Computed values

* indium gallium zinc oxide (R3m), F substitutional on O, ordered structure, O site coordinated by 1 Ga and 3 Zn, +1 charge state, electron-phonon scattering neglected, defect concentration 1×10²⁰ cm⁻³, directionally averaged: PBEsol (partly with r²SCAN force constants) + T-matrix and Boltzmann transport (remark: the same calculation in r2SCAN missed its lab check on dopants that give free carriers; the defect's scattering is probably a little low; the real, disordered material conducts heat much less well) lattice thermal conductivity κL at 200 K 33.0 W m-1 K-1, lattice thermal conductivity κL at 400 K 14.5 W m-1 K-1, lattice thermal conductivity κL at 600 K 9.31 W m-1 K-1
* amorphous 1:3:2 indium-gallium-zinc oxide, O atom (bonded to 2 Ga and 2 Zn; 3.95 Å from the defect) at an O vacancy holding two H (charge 0; as two H on metals; the missing O was bonded to 1 In, 1 Ga and 2 Zn; nearest metals Zn at 1.7 Å, Ga at 1.9 Å, Zn at 2.3 Å, In at 2.4 Å and Zn at 3.5 Å): LAK on r²SCAN geometries (remark: such values missed their lab check; a learned potential made the glass) ¹⁷O quadrupole coupling constant (C_Q) 1.25 MHz
* bare W(110), reaction W(CO)6 → W(CO)5* + CO*, 1.13 nm² cell: optB88-vdW//r²SCAN+rVV10 (remark: not checked against measurements; other bonds change too) reaction energy with the products still adsorbed and the surface annealed, referenced to the separated reactants -4.89 eV
* LuPd3 (Pm-3m), r2SCAN structure: HSE06 hybrid DFT resistivity–mean free path product, constant-λ approximation 15.9 ×10⁻¹⁶ Ω m²
* a-Si3N4 with 4.3 NH2/nm² and 4.3 NH/nm², reaction N-H* + Hf(MeCp)2Me(OMe) → N-Hf(MeCp)2Me* + MeOH (Hf(MeCp)2Me(OMe) = methoxo(methyl)bis(methylcyclopentadienyl)hafnium) at a full inhibitor layer of butanal (bound by butanal → C4H8O*; 0.9 per nm²), surface cell area 1.16 nm², p = 10 Pa: transition-state theory on ωB97M-V//r²SCAN+rVV10 (remark: not checked against measurements; its edge-sharing tetrahedra may be unusually reactive; one patch of a glass that a learned potential made; the slab has a lower form; with estimated vibrations) base-10 logarithm of the unimolecular rate constant from the adsorbed state in s⁻¹ at 250 °C -0.5
* amorphous 1:3:6 indium-gallium-zinc oxide, In atom (neighbours O at 2.14, 2.17, 2.17, 2.17, 2.23 and 2.27 Å; nearest metal Zn at 3.01 Å; 7.01 Å from the defect) at an O vacancy (charge +1; the missing O was bonded to 1 In, 1 Ga and 1 Zn; nearest metals In at 2.1 Å, Ga at 2.2 Å, Zn at 2.4 Å, Zn at 3.2 Å and Ga at 3.2 Å): LAK on r²SCAN geometries (remark: not checked against measurements; a learned potential made the glass; it may ionize in a larger cell; the isotropic part lacks core polarization; this form is never the stable one in HSE06) isotropic hyperfine constant A_iso of ¹¹⁵In 56.4 MHz, principal value of A(¹¹⁵In) with the smallest magnitude 55.8 MHz, ¹¹⁵In hyperfine coupling tensor principal component (intermediate in magnitude) 56.0 MHz, ¹¹⁵In HFCC (largest-magnitude principal component) 57.5 MHz
* adsorbed CH4 on Si-terminated tetragonal WSi2(112): rev-vdW-DF2 (remark: this method missed its lab check) adsorption energy, with more negative values meaning stronger binding -0.14 eV
* a-In-Ga-Zn-O (In:Ga:Zn = 2:2:1) containing an H_i defect: HSE06 hybrid DFT (remark: a learned potential made the glass; not checked against measurements; the RPA puts such levels lower in energy; some of its traps are shallow in r2SCAN, and may ionise in a larger cell) standard deviation among sites of the thermodynamic charge transition level (+1/-1) 0.25 eV, standard deviation of the (+1/-1) charge transition level over sites, after any downhill hop in each charge state 0.25 eV
* amorphous HfO2 with 6.7 OH/nm², reaction O-[C6H11]* + HfCp(NMe2)3 → O-Hf(C5H5)(NMe2)2* + [C6H11]NMe2 (HfCp(NMe2)3 = (cyclopentadienyl)tris(dimethylamido)hafnium) at a full inhibitor layer of 3-hexyne (bound by hexyne + H* → C6H11*; 2.5 per nm²), less one molecule per cell,, surface cell area 1.19 nm², p = 10 Pa: transition-state theory on r²SCAN+rVV10 (remark: not checked against measurements; an unconfirmed saddle; one patch of a glass that a learned potential made; with estimated vibrations) lg(A/s⁻¹) for the forward reaction of the adsorbed reactant, T = 250 °C 11.4, base-10 logarithm of the unimolecular rate constant from the adsorbed state in s⁻¹ at 250 °C -3.2
* adatom of palladium on the Pd-terminated (10-11) facet of Pd2Si in the Fe2P structure, bulk-terminated, minimum-surface-energy termination: RPBE + transition-state theory with r²SCAN vibrations (remark: the same calculation in r2SCAN missed its lab check on pure metals' adatoms; the vibrations may not be converged with the k-points; the crystal distorts easily, so it may depend on the cell; may be far off, as the crystal is nearly unstable; the path runs obliquely to this direction) decimal logarithm of the defect diffusivity in cm²/s for surface migration along [010] at 300 °C -10.8
* scandium and tantalum co-doped ZrO2, antipolar orthorhombic phase (Pbca), at 12.5% and 12.5% of cation sites, respectively, cell and ions relaxed to zero stress, single Zr24Sc4Ta4O64 SQS cell: HSE06 on r²SCAN+rVV10 geometries (remark: not checked against measurements) ΔE relative to the polar Pca2_1 phase -7.4 meV per formula unit
* Ni at the (10-12)[1-210] symmetric tilt grain boundary in hcp Ru, one solute atom per 0.69 nm²: r2SCAN meta-GGA (remark: only its sign was checked against measurements) ΔW_sep per solute atom (Rice-Wang), as-cleaved solute site, negative for embrittlement 0.13 eV, change in ideal work of separation per area, solute remaining where cleavage leaves it 0.03 J m-2
* SiO2(101) (α-cristobalite, 4.9 F/nm²), etch step (*O)SiF3 + HF(g) + NH3(g) → *OH + NH3(g) + SiF4(g) (HF breaking the last Si-O back bond, with NH3 as the proton's relay; once the site has reacted with 2 HF), 1.63 nm² surface cell: HSE06-D3(BJ)//r²SCAN+rVV10 (remark: the saddle covers only a later part of the step) calculated transition-state bandgap of the thin slab with surface states 7.57 eV
* gas-phase dissociative ionization e⁻ + AlMe(acac) → Al(acac) + CH3⁺ + 2 e⁻, acac: acetylacetonato: B2GP-PLYP-D3(BJ)//ωB97X-D3(BJ) (remark: not checked against measurements) thermochemical reaction threshold ΔE(0 K) 11.67 eV
* dangling bond on a Ge atom back-bonded to two Ge and one Si, near the interface between SiO2 and unstrained Si0.25Ge0.75(001), 0.5 Å into the Si0.25Ge0.75 from interface 2, total charge +1, reaction: Ge-H + H in a bond of the channel → bare Ge + H2: HISS (remark: one path at one site in one model; the same calculation in HSE06 missed its lab check) initial state energy (EIS) with respect to the isolated neutral DB, gaseous H2 and a hole at the Si0.25Ge0.75 valence band edge -0.46 eV, energy of the transition structure minus the summed energies of a lone neutral dangling bond, a gas-phase H2 molecule and a hole at the Si0.25Ge0.75 VB maximum 1.21 eV, EFS relative to isolated DB⁰ + H2(g) + h⁺ at the Si0.25Ge0.75 VBM 0.34 eV
* EtOH adsorbed on hydroxylated bixbyite Y2O3(111), with 3.1 bridging OH per nm², coverage 0.52 per nm², intact: RPBE-D3//r²SCAN+rVV10 (remark: not checked against measurements; at best metastable, as a reacted form is lower in r2SCAN+rVV10; a bond of the surface opens) Ead (negative values indicate attraction to the surface) -1.07 eV
* surface step CHCCHO* + O* → CHCCO* + OH* on the (111) face of copper: optB88-vdW//rev-vdW-DF2 (remark: the same calculation in rev-vdW-DF2 missed its lab check) E_act vs. separately adsorbed reactants 1.05 eV
* adsorbed H atom on ScSi(010) with Sc termination, axes c < a < b, 1.7 H atoms/nm², most stable site: rev-vdW-DF2 lowest of three vibrational eigenfrequencies with only the H atom free to move 557 1/cm, ν_mid(H) (middle of 3 modes, fixed host) 861 1/cm, vibrational wavenumber of H in the frozen host (highest of its three modes) 918 1/cm
* bond scission in a free Zn(O2CH) molecule yielding Zn and O2CH: CCSD(T)//ωB97X-D3(BJ) (remark: not checked against measurements) ΔE_diss(0 K) 2.37 eV
* SiCl surface species on a Mo3Si(110) slab with silicon termination: optB88-vdW//rev-vdW-DF2 (remark: the same calculation in rev-vdW-DF2 missed its lab check) formation energy referenced to gas-phase SiH4, HCl and H2 -1.42 eV
* Ti(CH3CH(CH3)O)(NH2)* + H* → Ti(NH2)* + CH3CH(CH3)OH* on the N/Ti-terminated TiN(100) surface: RPBE//rev-vdW-DF2 E_act vs. separately adsorbed reactants 2.17 eV
* gas-phase reaction TeF → Te + F: CCSD(T)//PBE0-D3(BJ) (remark: spin-orbit coupling is treated only roughly) bond dissociation enthalpy at 298 K 332.9 kJ/mol
* amorphous Ta2O5 with 4.7 OH per nm², reaction [C2H3O2]* + HfCl4 → Cl* + [C2H3O2]HfCl3* at a full inhibitor layer of acetic acid (bound by AcOH + OH* → C2H3O2* + H2O; 3.9 per nm²), less one molecule per cell,, 1.27 nm² cell: HSE06-D3(BJ)//r²SCAN+rVV10 (remark: not checked against measurements; in the adsorbed product the ligand only bridges to the surface; one patch of a glass that a learned potential made; the slab has a lower form) ΔE_rxn (separated reactants → adsorbed products) -2.14 eV
* (010) facet of YF3, reaction Y* + 3 F* + CH4(g) → Y vacancy + YF2(CH3)(g) + HF(g) at a top Y atom (originally bonded to 8 F), 1.66 nm² surface cell: rev-vdW-DF2//r²SCAN+rVV10 (remark: r2SCAN+rVV10 missed its lab check on which materials etch) overall reaction energy per removed atom 8.27 eV